- wurtzite AlN (P6_3mc, #186), Al-site Pd (Pd_Al), charge -1, spin 1, about Cs symmetry, nucleus: N with 4 Al at 1.90 to 1.91 Å, 3.04 Å from the atom with the most spin: r2SCAN on HSE06 geometries ¹⁴N quadrupole coupling constant e²qQ/h 0.15 MHz, net spin within the atom's Voronoi cell 0.034 electrons